Simulation summary

Formula & Space group & System & Functional & Remark & Result \\
\hline
CrInTe$_4$ & P2/m, monoclinic & -1.5% uniaxial strain along [010] & DFT-PBEsol & doubtful & elastic strain energy 0.765 meV/atom \\
TaMoAsP & Imm2, orthorhombic & +1.5% uniaxial strain along [100], other dimensions held & PET-OMat-S (machine-learned potential) & - & elastic strain energy 3.181 meV/atom; σ (uniaxial, tension positive) 4.062 GPa \\
Pt3O4 & Pm-3n & -0.5% uniaxial strain along [001] & DFT-PBEsol & - & elastic strain energy 0.223 meV/atom; σ (uniaxial, tension positive) -1.025 GPa \\
Mg$_2$Au$_2$Ga & Immm, orthorhombic & +2% biaxial strain in the (010) plane & PET-MAD-S 1.6 (machine-learned potential) & - & elastic strain energy 4.825 meV/atom; average in-plane stress (σ$_{xx}$ + σ$_{yy}$)/2 (tensile > 0) 2.056 GPa \\
Ge$_6$SSe$_3$Te$_2$ & P3m1, trigonal & +3% biaxial strain in the (0001) plane, other dimensions held & DFT-r2SCAN & doubtful: two programs disagree under PBEsol & elastic strain energy 15.48 meV/atom \\
HfTi3CrC5 & R3m & -2.25% biaxial strain in the (0001) plane, other dimensions held & PET-OMat-S (machine-learned potential) & - & elastic strain energy 20.46 meV/atom; average in-plane stress (σ$_{xx}$ + σ$_{yy}$)/2 (tensile > 0) -14.51 GPa \\
SnPb$_7$Se$_4$Te$_4$ & Pm, monoclinic & -1.6% biaxial strain in the (010) plane & rev-vdW-DF2 & - & elastic strain energy 4.553 meV/atom; average in-plane stress (σ$_{xx}$ + σ$_{yy}$)/2 (tensile > 0) -1.465 GPa \\
TaCo$_6$Cu & P4/mmm, tetragonal & +2% uniaxial strain along [001] & EAM (force field) & - & elastic strain energy 1.594 meV/atom; σ (uniaxial, tension positive) 2.190 GPa \\
LaYO$_3$ & R$\bar{3}$, rhombohedral & +1.5% biaxial strain in the (11-20) plane, other dimensions held & PET-MAD-S 1.6 (machine-learned potential) & - & elastic strain energy 5.682 meV/atom; average in-plane stress (σ$_{xx}$ + σ$_{yy}$)/2 (tensile > 0) 3.656 GPa \\
Pd$_6$Se & R$\bar{3}$m, rhombohedral & -1% uniaxial strain along [1-100] & GFN1-xTB (tight binding) & - & elastic strain energy 0.143 meV/atom; σ (uniaxial, tension positive) -0.257 GPa \\
NiCuAl$_4$ & P3m1, trigonal & -3% biaxial strain in the (10-10) plane, other dimensions held & DFT-PBEsol & doubtful & elastic strain energy 23.45 meV/atom \\
Fe2Si2U & I4/mmm, tetragonal & (001)-plane biaxial strain: +2.25% & SevenNet-l3i5 (machine-learned potential) & - & elastic strain energy 14.01 meV/atom; average in-plane stress (σ$_{xx}$ + σ$_{yy}$)/2 (tensile > 0) 6.733 GPa \\